Crystal & Symmetry & Functional & net magnetic moment μ [μB per atom] \\
\hline
AgTcF₇ & P1, no. 1 & r2SCAN+rVV10 & 0.1 \\